Calculated properties

[r2SCAN on r2SCAN+rVV10 geometries] clean anatase TiO2(101), O atom (bonded to C; one of 4 alike) of intact adsorbed Mo(CO)6, coverage 0.86 per nm²: Bader atomic charge q(O) in the electronic ground state = -1.16 e, final-state partial charge on O from Bader analysis, including the charge of the core hole = -0.70 e, ΔN_Bader of the adsorbate (core-hole state minus ground state, overestimates charge transfer) = 0.07, full span of initial-state O 1s XPS shifts within the set of like atoms (highest − lowest) = 0.09 eV
[binary-encounter-Bethe (BEB) theory on G0W0 levels//ωB97X-D3(BJ)] gaseous W(iPr)Cl5, name: pentachloro(isopropyl)tungsten (remark: not checked against measurements): total electron impact ionisation cross-section at 70 eV = 31.5 Å², total electron impact ionisation cross-section at 100 eV = 30.2 Å², total electron impact ionisation cross-section at 200 eV = 23.3 Å², total electron impact ionisation cross-section at 500 eV = 13.4 Å², total electron impact ionisation cross-section at 1000 eV = 8.05 Å²